First-principles data

r2SCAN on HSE06 geometries run on HfO2 (Pca21), W on Hf's site, charge 0, spin 1, about C1 symmetry, nucleus: W with 7 O at 2.04 to 2.25 Å, part of the defect and with the most spin (remark: transition-metal guests' couplings missed their lab check; the electron may be partly the host's own; the orbital term is left out, and may be large; the isotropic part lacks core polarization; in a test radical the isotropic part was over 25% off the all-electron value) finished: anisotropic ¹⁸³W hyperfine coupling constant b (A∥ = a + 2b) = 7.75 MHz
PBEsol on HSE06 geometries run on HfZrO4 (hafnium zirconate) (No. 7), (W_{Hf}–La_{Zr}) defect complex, polar orthorhombic phase, Hf and Zr in alternate (001) planes, charge -2, spin 3/2, about C1 symmetry, nucleus: W with 6 O at 2.05 to 2.21 Å, part of the defect and with the most spin (remark: transition-metal guests' couplings missed their lab check; the orbital term is left out, and may be large; the isotropic part lacks core polarization) finished: anisotropic ¹⁸³W hyperfine coupling constant b (A∥ = a + 2b) = -3.19 MHz